rev-vdW-DF2 gives monolayer boron phosphide on a polar monolayer of α-In2Se3-type Ga2Se3 (2×2 on √3×√3 cells, rotated by 30°, the polar layer strained to fit, as the polar layer's dipole switches from away from boron phosphide to toward it) (remark: not checked against measurements) a change in the electric potential rise from the lower to the upper vacuum region of 2.129 V, a change in the valence band offset (boron phosphide's edge minus the polar layer's) of -0.948 eV, a change in the conduction band offset (boron phosphide's edge minus the polar layer's) of -1.460 eV and a change in the mean electrostatic potential at boron phosphide's atoms relative to the polar layer's of 0.972 V.